First-principles data

[rSCAN] CHfSiW (space group No. 160), at 20 GPa: avg. Fermi velocity v_F = 3.697 10⁵ m/s